First-principles data

| Compound | Symmetry | System | Functional | Remark | E_form [eV] |
|---|---|---|---|---|---|
| Mg₁₄GaSn | #187 | neutral vacancy on the Mg sublattice (next to 12 Mg), 32-atom host supercell, chemical potentials taken from the elemental phases | MS-PBEl | doubtful: it includes the strain energy of another functional's geometry | 0.86 |
| Ta₃WMo₂N₄ | #99 | neutral vacancy on the Mo sublattice (5-fold site), 40-atom host supercell, chemical potentials taken from the elemental phases | PBEsol | doubtful | 1.02 |
| RbLiSnF₆ | #149 | neutral interstitial H atom, 27-atom host supercell, chemical potentials taken from the elemental phases | HSE06 | - | 1.57 |
| MgAl₁₀O₁₆ | #160 | neutral Mg antisite on the Al site (site 3 of 6), 27-atom host supercell, chemical potentials taken from the elemental phases | r2SCAN | - | 3.04 |
| Au5Ag | P4/mmm | neutral N interstitial, 24-atom cell, Ag-rich | HSE06 | doubtful: it includes the strain energy of another functional's geometry | 4.67 |
| ZrIn₆ | #225 | neutral vacancy on the In sublattice, supercell of 28 atoms, under indium-rich conditions | WC | doubtful: it includes the strain energy of another functional's geometry | 0.26 |
| Fe₃Pt₂Ni₃ | #99 | neutral vacancy on the Pt sublattice (next to 8 Fe and 4 Ni), 32-atom host supercell, chemical potentials taken from the elemental phases | PBEsol | - | 2.69 |
| Cd₃Zn₅S₂Te₆ | #8 | neutral interstitial O atom, 32-atom host supercell, chemical potentials taken from the elemental phases | PBEsol | - | -0.71 |
| Sn4Sb3Te | Cmmm | neutral Sb interstitial, 32-atom cell, from the pure elements | SG4 | doubtful: it includes the strain energy of another functional's geometry | 1.21 |
| Y₃Zn₄Ga₄ | #12 | neutral interstitial O atom, 33-atom host supercell, chemical potentials taken from the elemental phases | MACE-MPA-0 (machine-learned potential) | - | -3.77 |
| Hf₄Al₃ | #65 | neutral interstitial C atom, supercell of 28 atoms, under aluminum-rich conditions | PBEsol | doubtful | 1.29 |
| CaRh₃O₄ | #223 | neutral vacancy on the Rh sublattice, 32-atom host supercell, chemical potentials taken from the elemental phases | HSE06 | doubtful: it includes the strain energy of another functional's geometry | 2.71 |
| LaRuPd₂Al₄ | #166 | neutral Pd antisite on the Al site (13-fold site), 32-atom host supercell, chemical potentials taken from the elemental phases | PET-OMat-S (machine-learned potential) | - | 1.24 |
| BaZnIn6 | P4/mmm | neutral In vacancy (next to 3 In and 2 Zn), 32-atom cell, from the pure elements | r2SCAN | - | 0.65 |
| In₄Al₃P₄As₃ | #1 | neutral vacancy on the In sublattice (site 1 of 4), 28-atom host supercell, chemical potentials taken from the elemental phases | vdW-DF2 | - | 2.95 |
| SrCaMo₂O₈ | #119 | neutral Sr self-interstitial, 36-atom host supercell, chemical potentials taken from the elemental phases | r2SCAN | doubtful | -0.54 |
| Ca2Pd3Ga | R-3m | neutral Ga vacancy, 24-atom cell, from the pure elements | r2SCAN | - | 2.36 |
| Ta₂W₃MoN₆ | #156 | neutral vacancy on the N sublattice (next to 3 Mo and 1 W), 48-atom host supercell, chemical potentials taken from the elemental phases | OFR2 | doubtful: it includes the strain energy of another functional's geometry | 1.25 |
| Sr₂Pt₄GaAl₃ | #115 | neutral vacancy on the Pt sublattice (site 2 of 3), 30-atom host supercell, chemical potentials taken from the elemental phases | rMS-RPBEl | doubtful: it includes the strain energy of another functional's geometry | 1.87 |
| SrZn₂InGa | #107 | neutral Zn antisite on the Sr site, 25-atom host supercell, chemical potentials taken from the elemental phases | PBEsol | - | 2.92 |
| Ti₂MoAlC₂ | #186 | neutral Ti antisite on the Al site, 48-atom host supercell, chemical potentials taken from the elemental phases | N12 | doubtful: it includes the strain energy of another functional's geometry | 0.91 |
| Ta₅Ru₆Pt | #12 | neutral vacancy on the Ru sublattice (next to 1 Pt, 5 Ru and 7 Ta), 24-atom host supercell, chemical potentials taken from the elemental phases | MS0 | doubtful: it includes the strain energy of another functional's geometry | 2.35 |
| HfTi₄C₂N₃ | #12 | neutral N antisite on the C site, 30-atom host supercell, chemical potentials taken from the elemental phases | r2SCAN+SOC | doubtful: it includes the strain energy of another functional's geometry | -1.58 |
| In₄AlPSb₄ | #8 | neutral interstitial Cu atom, 30-atom host supercell, chemical potentials taken from the elemental phases | PBEsol | doubtful | 1.35 |